{"formula": "phosphorus-doped 2H-MoS₂ (P63/mmc) at a doping level of 5.8×10²⁰ atoms/cm³ (1.56% S-site substitution)", "case": "neutral impurities arranged periodically in the bulk layered host, at the pure host's r2SCAN+rVV10 lattice constants", "xc": "r2SCAN on r2SCAN+rVV10 geometries", "remark": "not checked against measurements", "change from spin-orbit coupling in the Fermi level's depth in the band (undoped host with as many holes in rigid bands) [eV]": 0.000}
{"formula": "non-crystalline In–Ga–Zn oxide with [In]:[Ga]:[Zn] = 2:1:3", "case": "O atom (bonded to 2 In, 1 Ga and 1 Zn; 2.81 Å from the defect) at interstitial H (charge -1; as a hydroxyl; nearest metals Zn at 2.4 Å, Ga at 2.4 Å, Zn at 2.4 Å, Zn at 2.7 Å and Ga at 3.1 Å)", "xc": "HSE06 on r2SCAN geometries", "remark": "such values missed their lab check; a learned potential made the glass; it may ionize in a larger cell; metals trap two of the electrons, and in HSE06 such forms are almost never as stable as charge +1", "quadrupole coupling C_Q of ¹⁷O [MHz]": 3.61}
{"formula": "SiH₃CH₃* → SiH₂CH₃* + H* on Mo₃Si(110), Si-terminated, 3.7 PF₃ nm⁻² precoverage", "case": "cell cross-section 1.35 nm^2", "xc": "RPBE//rev-vdW-DF2", "remark": "not checked against measurements; the layer rearranges into a higher form than its reference, and a lower one may exist", "reaction energy (each species adsorbed separately) [eV]": -0.02}
{"formula": "interstitial germanium close to the interface of a HfO₂/SiO₂ bilayer on (001)-oriented Si₀.₇₅Ge₀.₂₅ biaxially strained to the Si lattice constant", "case": "2.3 Å into the amorphous SiO2 from interface 4, the lower (001) face of Si0.75Ge0.25 against SiO2, bonded to 3 O at charge +2, bonded to 1 H + 1 O + 1 Si at charge 0", "xc": "hybrid DFT (HSE06)", "remark": "one site in one model; one charge is only metastable; this method missed its lab check", "transition level above valence band of Si0.75Ge0.25 (+2/+1) [eV]": -0.09, "transition level below conduction band of Si0.75Ge0.25 (+2/+1) [eV]": 1.00, "transition level above valence band of amorphous HfO2 (+2/+1) [eV]": 3.42, "transition level below conduction band of amorphous HfO2 (+2/+1) [eV]": 2.14, "transition level above valence band of amorphous SiO2 (+2/+1) [eV]": 4.02, "transition level below conduction band of amorphous SiO2 (+2/+1) [eV]": 3.45}
{"formula": "beta-Si3N4", "sg": "P63/m", "case": "interstitial Ag, charge 0, spin 1/2, about C3h symmetry, nucleus: N with 3 Si at 1.74 to 1.75 Å, 2.86 Å from the atom with the most spin, mean of 6 alike", "xc": "r2SCAN on HSE06 geometries", "remark": "in a test radical the isotropic part was over 25% off the all-electron value", "isotropic ¹⁴N hyperfine coupling a [MHz]": 9.58, "axial ¹⁴N hyperfine coupling b (A∥ = a + 2b) [MHz]": 1.30}
{"formula": "slab of GaN with SiO₂-covered polar faces", "case": "O atom (bonded to 1 Si at 1.60 Å and 1 Ga at 1.82 Å with an angle of 126°; 2.5 Å from the defect's centre; 0.9 Å into the amorphous SiO2 from the interface at the Ga face (0001) of GaN) at a Ga dangling bond (backed by three N) with added OH (charge 0; 0.4 Å into the amorphous SiO2 from the interface at the Ga face (0001) of GaN) in a stack", "xc": "PBEsol ΔSCF on HSE06 geometries", "remark": "atoms' shifts narrowly missed their lab check; one small model of the interface", "core-level O 1s binding-energy shift (relative to the same atom without the defect) [eV]": -0.54, "initial-state part of the O 1s shift (relative to the same atom without the defect) [eV]": -0.86, "final-state (screening) part of the O 1s shift (relative to the same atom without the defect) [eV]": 0.32}
{"formula": "amorphous InGaZnO4 (cooled at 270 K/ps)", "case": "O atom (neighbours Zn at 1.89 Å (which has 4 O), Zn at 1.94 Å (4 O), Zn at 2.08 Å (5 O), In at 2.11 Å (6 O)), defect-free, quenched sample 7, 1 eV broadening, energy scale calibrated to ZnO's measured peak", "xc": "r2SCAN with half a core hole", "remark": "such values missed their lab check; a learned potential made the glass", "onset of the O K-edge absorption (where the cross-section reaches 0.25 Mb) [eV]": 532.04, "centroid of the O K-edge absorption (over 528 to 548 eV) [eV]": 539.21, "peak energy of the O K-edge absorption (1st of 4 peaks) [eV]": 534.0, "peak energy of the O K-edge absorption (2nd of 4 peaks) [eV]": 535.9, "peak energy of the O K-edge absorption (3rd of 4 peaks) [eV]": 539.6, "peak energy of the O K-edge absorption (4th of 4 peaks) [eV]": 545.1}
{"formula": "4H-SiC", "sg": "P63mc", "case": "Re on Si's site, 4H polytype, charge +1, spin 1, on the quasi-cubic site of Si, about C3v symmetry, nucleus: Si with 4 C at 1.88 to 1.90 Å, 3.16 Å from the atom with the most spin, mean of 9 alike", "xc": "PBEsol on HSE06 geometries", "net spin on the atom (in its Voronoi cell) [electrons]": 0.026}